Relaxed structures from a DFT study of the P vacancy at the In core of the perfect 60° dislocation in InP (F-43m)

They can include metastable forms and reference structures, such as a clean host or a free molecule. Learned potentials proposed many of the starting structures, and made any amorphous part.

The defect in the dipole's cell (In288P287, charge -3), relaxed in r2SCAN:
575
Lattice="19.6787 -20.5315 -0.9592 23.5939 20.5315 0.4259 0 0 16.707" pbc="T T T"
P 24.005 -3.788 -0.077
In 19.072 -2.962 -0.07
In 26.438 -2.89 -0.107
P 16.727 -3.872 0.044
P 21.743 -7.223 0.121
P 29.122 -7.129 0.119
In 24.154 -6.348 0.078
P 31.707 -3.563 0.124
P 21.492 -17.516 0.222
In 23.95 -16.638 0.211
P 24.129 -14.068 0.228
In 26.576 -13.224 0.228
P 26.651 -10.635 0.188
In 21.784 -9.785 0.2
In 29.086 -9.742 0.203
In 16.915 -6.412 0.213
In 31.567 -6.178 0.197
P 11.42 -0.63 0.242
In 16.754 -16.68 0.287
P 16.93 -14.123 0.35
In 19.322 -13.228 0.271
P 19.383 -10.668 0.266
In 14.616 -9.85 0.41
P 14.559 -7.317 0.418
In 34.287 -2.868 0.446
P 12.24 -10.716 0.55
In 12.069 -3.084 0.457
P 42.113 -0.441 0.59
In 37.469 0.407 0.631
In 9.83 -6.622 0.651
P 35.08 -0.427 0.723
P 7.414 -7.334 0.777
P 9.81 -4.13 0.808
P 37.967 2.943 0.796
In 5.357 -2.924 0.943
In 35.83 7.292 0.912
In 33.396 4.064 0.972
P 33.418 6.578 1.027
In 1.289 0.481 1.115
P 31.032 3.24 1.115
In 31.015 10.674 1.116
P 6.028 -0.433 1.151
In 8.563 0.391 1.172
In 31.54 0.74 1.152
P 9.199 2.908 1.198
In 28.664 7.336 1.174
P 28.617 9.874 1.217
In 11.786 3.619 1.276
P 11.764 6.266 1.252
P 26.285 6.488 1.321
In 14.184 7.219 1.315
P 14.208 9.829 1.254
P 21.481 9.825 1.345
In 16.644 10.683 1.324
In 23.877 10.713 1.314
P 16.731 13.26 1.33
In 26.345 14.167 1.311
P 16.851 2.959 1.435
In 26.426 3.946 1.355
P 19.109 6.395 1.377
In 21.515 7.261 1.365
P 23.949 13.272 1.356
In 19.171 14.109 1.375
P 19.404 16.669 1.445
P 26.544 16.718 1.407
In 21.85 17.568 1.448
P 14.923 -0.551 1.468
P 24.094 2.986 1.461
In 19.262 3.829 1.459
P 29.357 -0.426 1.627
In 17.269 0.408 1.62
P 22.196 -0.434 1.698
In 24.581 0.452 1.655
P 20.314 -3.827 2.035
P 27.724 -3.769 2.043
In 22.705 -2.958 1.979
In 15.511 -3 2.113
In 30.183 -2.827 2.087
P 25.393 -7.215 2.182
In 20.507 -6.379 2.203
In 27.821 -6.332 2.194
In 20.324 -16.646 2.317
In 22.926 -13.212 2.318
P 30.274 -10.702 2.307
P 22.993 -10.646 2.291
In 25.417 -9.785 2.269
P 18.125 -7.264 2.3
P 32.751 -7.169 2.31
P 17.91 -17.555 2.365
P 20.509 -14.086 2.354
In 18.186 -9.814 2.36
In 15.776 -13.243 2.45
P 15.806 -10.698 2.485
In 13.366 -6.48 2.519
In 35.218 -6.389 2.469
P 13.23 -3.957 2.526
P 35.436 -3.828 2.542
In 37.919 -2.981 2.589
In 11.042 -9.916 2.654
P 11.02 -7.404 2.723
P 38.582 -0.479 2.728
In 41.005 0.442 2.705
In 33.828 0.589 2.771
In 6.29 -6.44 2.884
In 8.78 -3.175 2.926
In 36.867 3.885 2.89
P 6.378 -3.901 3.011
P 34.495 3.091 3.022
P 36.991 6.426 2.98
In 32.232 7.366 3.131
P 2.427 -0.407 3.203
In 4.897 0.477 3.234
In 29.897 4.028 3.209
P 32.212 9.887 3.196
P 9.52 -0.728 3.293
P 5.458 3.009 3.258
In 7.972 3.812 3.281
P 8.092 6.399 3.281
P 29.843 6.556 3.27
In 10.559 7.211 3.325
In 27.446 10.732 3.317
In 13.01 10.755 3.331
In 13.556 0.262 3.431
P 13.127 2.846 3.386
P 27.613 3.021 3.43
P 15.444 6.371 3.42
In 25.097 7.319 3.409
P 17.859 9.813 3.419
P 25.056 9.869 3.402
In 20.278 10.679 3.434
P 27.483 13.275 3.384
In 15.548 3.785 3.493
In 22.888 3.852 3.532
P 22.722 6.413 3.46
In 17.869 7.239 3.456
P 20.365 13.245 3.46
In 22.776 14.138 3.45
P 23.007 16.695 3.53
In 25.427 17.606 3.507
In 28.167 0.508 3.642
P 20.505 2.976 3.569
P 18.55 -0.45 3.749
In 20.929 0.433 3.747
P 25.809 -0.434 3.785
P 23.961 -3.82 4.103
In 19.072 -2.965 4.103
In 26.382 -2.95 4.084
P 16.727 -3.873 4.219
P 21.726 -7.238 4.3
P 29.102 -7.172 4.305
In 24.136 -6.379 4.259
P 31.607 -3.567 4.262
P 21.492 -17.516 4.402
In 23.95 -16.643 4.39
P 24.124 -14.075 4.406
In 19.324 -13.233 4.45
In 26.573 -13.238 4.407
P 19.378 -10.674 4.445
P 26.642 -10.653 4.366
In 21.778 -9.798 4.379
In 29.081 -9.777 4.387
In 16.916 -6.412 4.388
In 31.538 -6.204 4.364
P 11.42 -0.628 4.421
In 16.762 -16.681 4.462
P 16.932 -14.123 4.529
In 14.618 -9.849 4.584
P 14.559 -7.316 4.593
In 12.069 -3.081 4.636
In 34.22 -2.871 4.594
P 12.242 -10.716 4.726
In 9.83 -6.618 4.831
P 42.132 -0.448 4.79
In 37.409 0.431 4.789
P 34.945 -0.383 4.85
P 7.414 -7.328 4.958
P 9.81 -4.127 4.987
P 37.964 2.954 4.966
In 5.358 -2.926 5.12
In 33.436 4.048 5.12
In 35.838 7.293 5.08
P 33.426 6.565 5.199
P 6.022 -0.434 5.331
In 8.559 0.389 5.35
In 1.301 0.481 5.303
P 31.058 3.244 5.309
In 31.013 10.682 5.302
P 9.195 2.906 5.375
P 11.761 6.263 5.427
In 28.647 7.36 5.365
P 14.209 9.821 5.433
P 28.611 9.89 5.401
In 11.783 3.616 5.453
In 26.444 3.881 5.514
P 26.293 6.437 5.478
In 14.182 7.211 5.494
In 21.509 7.262 5.543
P 21.48 9.827 5.523
In 16.646 10.671 5.507
In 23.873 10.728 5.492
P 16.739 13.247 5.518
P 23.947 13.283 5.534
In 26.349 14.162 5.488
P 14.923 -0.554 5.645
P 16.847 2.955 5.612
P 24.093 2.971 5.627
In 19.257 3.827 5.639
P 19.104 6.394 5.554
In 19.177 14.104 5.556
P 19.415 16.663 5.633
P 26.545 16.716 5.584
In 21.859 17.563 5.632
P 29.321 -0.424 5.8
In 17.27 0.405 5.799
In 24.54 0.433 5.829
P 22.166 -0.452 5.871
In 31.408 0.871 6.086
P 20.298 -3.838 6.215
P 27.694 -3.783 6.229
In 22.686 -2.974 6.167
In 15.513 -3.002 6.291
In 30.144 -2.872 6.27
In 25.412 -9.798 6.449
P 25.383 -7.226 6.364
In 20.497 -6.388 6.383
In 27.811 -6.354 6.376
P 17.9 -17.56 6.546
In 20.317 -16.651 6.497
P 20.504 -14.091 6.535
In 22.922 -13.219 6.497
P 22.987 -10.653 6.471
P 30.274 -10.715 6.491
In 18.182 -9.818 6.539
P 18.116 -7.269 6.478
P 32.74 -7.166 6.478
In 15.779 -13.241 6.629
In 35.21 -6.382 6.635
P 15.802 -10.698 6.662
In 13.367 -6.482 6.697
P 13.232 -3.959 6.702
P 35.403 -3.811 6.691
In 11.044 -9.919 6.832
In 37.906 -2.982 6.758
P 11.02 -7.406 6.901
P 38.521 -0.468 6.889
In 40.968 0.44 6.872
In 33.99 0.657 7.006
In 6.29 -6.442 7.067
In 8.78 -3.176 7.105
In 36.902 3.902 7.073
P 6.377 -3.903 7.189
P 34.515 3.148 7.212
P 36.991 6.437 7.158
In 32.243 7.356 7.308
P 2.423 -0.407 7.395
In 4.894 0.475 7.419
P 5.455 3.006 7.439
In 29.895 4.06 7.419
P 32.215 9.878 7.373
P 9.521 -0.73 7.47
In 7.97 3.807 7.461
P 8.091 6.392 7.461
P 29.843 6.575 7.451
In 10.56 7.2 7.506
In 27.445 10.727 7.508
In 13.007 10.751 7.504
In 13.556 0.259 7.609
P 13.125 2.843 7.564
P 27.616 3.024 7.61
P 15.444 6.365 7.597
P 22.722 6.405 7.629
In 17.868 7.235 7.636
In 25.098 7.309 7.558
P 17.861 9.809 7.601
P 25.057 9.86 7.566
In 20.278 10.678 7.613
P 20.368 13.243 7.642
P 27.483 13.271 7.565
In 22.778 14.138 7.633
P 20.505 2.971 7.742
In 15.547 3.779 7.671
In 22.89 3.844 7.705
P 23.011 16.694 7.715
In 25.429 17.606 7.685
In 28.073 0.498 7.829
P 18.551 -0.452 7.931
In 20.933 0.429 7.936
P 25.745 -0.458 7.959
P 23.949 -3.83 8.285
In 19.07 -2.968 8.288
In 26.369 -2.963 8.288
In 24.128 -6.387 8.443
P 16.725 -3.877 8.399
P 31.591 -3.574 8.426
P 26.638 -10.657 8.546
P 21.718 -7.244 8.48
P 29.097 -7.178 8.486
In 31.533 -6.215 8.542
P 21.479 -17.521 8.583
In 16.757 -16.685 8.647
In 23.941 -16.647 8.569
P 24.119 -14.079 8.586
In 19.317 -13.237 8.63
In 26.569 -13.242 8.586
P 19.371 -10.679 8.625
In 21.771 -9.804 8.559
In 29.078 -9.784 8.568
In 16.913 -6.417 8.569
P 11.421 -0.632 8.597
P 16.924 -14.127 8.711
In 14.613 -9.856 8.764
P 14.557 -7.322 8.772
In 12.069 -3.086 8.813
In 34.209 -2.896 8.772
P 12.237 -10.726 8.905
In 9.83 -6.624 9.01
P 42.076 -0.436 8.977
In 37.409 0.423 8.996
P 7.415 -7.34 9.137
P 34.948 -0.415 9.074
P 9.81 -4.132 9.164
P 37.958 2.949 9.155
In 5.36 -2.925 9.297
In 33.4 4.03 9.333
In 35.829 7.281 9.264
P 33.417 6.548 9.384
P 6.032 -0.435 9.507
In 8.565 0.39 9.527
In 1.265 0.478 9.483
P 31.032 3.208 9.506
In 31.016 10.668 9.484
P 9.198 2.907 9.554
In 11.785 3.616 9.632
P 11.762 6.263 9.609
P 26.282 6.471 9.641
In 28.657 7.335 9.571
P 14.211 9.818 9.604
P 28.616 9.872 9.586
In 26.432 3.93 9.685
P 19.107 6.389 9.73
In 14.184 7.209 9.668
In 21.513 7.256 9.717
P 21.482 9.821 9.697
In 16.644 10.681 9.681
In 23.876 10.712 9.664
P 16.732 13.262 9.689
P 23.952 13.269 9.708
In 19.173 14.111 9.731
In 26.346 14.166 9.663
P 14.922 -0.557 9.823
P 16.849 2.953 9.79
P 24.096 2.976 9.798
In 19.26 3.823 9.816
P 19.403 16.673 9.806
P 26.548 16.716 9.76
In 21.85 17.568 9.808
P 29.24 -0.453 9.917
In 17.269 0.402 9.978
In 24.566 0.443 10.047
P 22.183 -0.443 10.059
In 31.321 0.82 10.329
P 20.306 -3.835 10.397
P 27.688 -3.788 10.416
In 22.696 -2.965 10.358
In 30.135 -2.869 10.444
P 25.38 -7.227 10.544
In 15.509 -3.006 10.469
P 22.985 -10.654 10.649
In 25.409 -9.796 10.627
P 32.748 -7.179 10.643
In 20.5 -6.386 10.566
In 27.808 -6.352 10.559
P 17.883 -17.566 10.734
In 20.305 -16.655 10.678
P 20.499 -14.095 10.714
In 22.918 -13.22 10.675
P 30.273 -10.707 10.674
In 18.178 -9.821 10.72
P 18.118 -7.272 10.658
In 15.764 -13.25 10.812
P 15.796 -10.706 10.842
In 35.208 -6.371 10.815
In 13.362 -6.49 10.876
P 13.229 -3.966 10.88
P 35.402 -3.798 10.877
In 37.897 -2.976 10.938
In 11.039 -9.933 11.013
P 11.018 -7.418 11.08
P 38.442 -0.452 11.134
In 40.912 0.439 11.077
In 6.289 -6.439 11.24
In 33.911 0.628 11.21
In 8.78 -3.175 11.281
In 36.878 3.885 11.264
P 36.975 6.421 11.342
P 6.378 -3.901 11.366
P 34.495 3.106 11.397
In 32.235 7.329 11.503
P 9.523 -0.729 11.647
P 2.43 -0.411 11.554
In 4.899 0.476 11.587
P 5.457 3.008 11.614
In 7.971 3.81 11.637
P 8.091 6.396 11.64
P 29.85 6.515 11.647
P 32.213 9.855 11.556
P 13.129 2.844 11.741
P 27.577 3.061 11.749
In 29.912 3.981 11.693
In 10.559 7.207 11.685
In 25.099 7.305 11.745
P 25.056 9.858 11.746
In 13.011 10.747 11.675
In 27.44 10.738 11.676
P 27.481 13.279 11.739
In 13.558 0.26 11.787
In 15.55 3.783 11.848
P 15.445 6.369 11.775
P 22.722 6.406 11.806
In 17.87 7.236 11.81
P 17.861 9.811 11.772
In 20.28 10.675 11.786
P 20.368 13.24 11.811
In 22.779 14.131 11.803
P 20.509 2.972 11.919
In 22.896 3.845 11.881
P 23.011 16.687 11.882
In 25.428 17.603 11.86
P 18.551 -0.454 12.109
P 25.829 -0.408 12.149
In 20.932 0.429 12.114
In 28.192 0.563 12.093
P 23.986 -3.8 12.467
In 19.067 -2.97 12.465
In 26.416 -2.91 12.496
In 24.148 -6.358 12.628
P 16.722 -3.883 12.575
P 31.62 -3.609 12.571
In 23.947 -16.641 12.744
P 26.642 -10.644 12.724
In 21.778 -9.792 12.738
In 29.076 -9.759 12.749
P 21.737 -7.231 12.659
P 29.103 -7.153 12.667
In 16.904 -6.426 12.746
In 31.543 -6.21 12.702
P 21.489 -17.518 12.755
In 16.73 -16.693 12.831
P 24.124 -14.072 12.762
In 19.314 -13.237 12.808
In 26.572 -13.231 12.764
P 19.377 -10.676 12.802
P 11.422 -0.631 12.775
P 16.919 -14.133 12.888
In 14.591 -9.881 12.943
P 14.548 -7.341 12.949
In 34.175 -2.855 12.941
In 12.069 -3.084 12.99
P 12.216 -10.774 13.082
P 42.12 -0.452 13.119
In 9.83 -6.621 13.184
In 37.231 0.425 13.239
P 7.414 -7.332 13.31
P 9.81 -4.13 13.341
P 37.925 2.932 13.346
P 34.708 -0.348 13.393
In 35.775 7.221 13.449
In 5.358 -2.924 13.472
In 33.318 3.862 13.541
In 1.292 0.479 13.644
P 33.371 6.421 13.561
P 6.028 -0.434 13.681
In 8.562 0.391 13.702
P 30.997 2.829 13.697
P 9.199 2.908 13.729
In 28.646 7.364 13.723
In 31.013 10.678 13.653
In 11.786 3.618 13.807
P 11.764 6.265 13.785
P 26.285 6.462 13.825
In 14.184 7.217 13.847
P 14.208 9.827 13.785
P 28.61 9.894 13.752
In 23.878 10.713 13.843
In 26.345 14.165 13.841
In 26.444 3.91 13.868
P 19.109 6.393 13.907
In 21.516 7.258 13.895
P 21.482 9.823 13.874
In 16.645 10.679 13.854
P 16.735 13.256 13.859
P 23.949 13.271 13.886
In 19.175 14.104 13.902
P 26.545 16.716 13.937
P 14.924 -0.554 14
P 16.853 2.957 13.967
P 24.095 2.981 13.978
In 19.265 3.826 13.992
P 19.409 16.662 13.972
In 21.854 17.557 13.979
In 30.108 0.282 14.122
P 22.192 -0.438 14.231
In 17.271 0.406 14.155
In 24.576 0.449 14.205
In 22.701 -2.96 14.526
P 20.309 -3.831 14.571
P 27.887 -3.573 14.577
In 15.51 -3.003 14.644
P 25.451 -7.152 14.718
In 20.5 -6.383 14.738
In 27.88 -6.18 14.724
In 30.489 -2.514 14.65
In 20.32 -16.644 14.847
In 22.933 -13.195 14.849
P 30.278 -10.703 14.844
P 23.014 -10.624 14.823
In 25.44 -9.737 14.802
P 18.119 -7.271 14.832
P 32.745 -7.156 14.829
P 17.904 -17.559 14.898
P 20.515 -14.081 14.887
In 18.174 -9.822 14.892
In 15.75 -13.26 14.984
P 15.793 -10.712 15.017
In 13.364 -6.487 15.049
In 35.213 -6.368 14.981
P 35.406 -3.805 15.026
P 13.231 -3.963 15.055
In 37.901 -2.987 15.104
In 11.039 -9.929 15.181
P 38.542 -0.479 15.216
In 40.975 0.44 15.204
P 11.019 -7.415 15.252
In 6.288 -6.438 15.416
In 36.821 3.853 15.447
P 6.376 -3.9 15.542
In 8.779 -3.174 15.457
P 36.963 6.398 15.52
In 33.505 0.577 15.635
P 34.45 3.024 15.611
In 32.228 7.337 15.646
P 2.429 -0.408 15.731
In 29.905 3.984 15.702
P 32.213 9.863 15.719
P 9.521 -0.728 15.823
In 4.899 0.477 15.765
P 5.459 3.009 15.789
In 7.973 3.812 15.813
P 8.095 6.398 15.814
P 29.845 6.524 15.773
P 13.129 2.846 15.917
In 10.561 7.211 15.859
In 25.105 7.303 15.924
P 17.86 9.814 15.949
P 25.058 9.857 15.925
In 27.442 10.736 15.855
In 13.01 10.767 15.857
P 27.481 13.278 15.918
In 13.556 0.262 15.962
P 27.566 3.105 15.993
In 15.55 3.785 16.023
P 15.446 6.371 15.951
P 22.725 6.409 15.987
In 17.871 7.239 15.986
In 20.279 10.678 15.964
P 20.364 13.243 15.99
In 22.776 14.133 15.982
In 25.427 17.605 16.036
In 28.212 0.581 16.135
P 20.514 2.977 16.098
In 22.902 3.849 16.059
P 23.009 16.689 16.062
P 18.557 -0.446 16.284
P 25.848 -0.382 16.312
In 20.94 0.434 16.285
